Calculated properties

PBE gives In2Te5 (space group I4/m) (remark: doubtful) an effective mass of electrons of 0.33 m_e.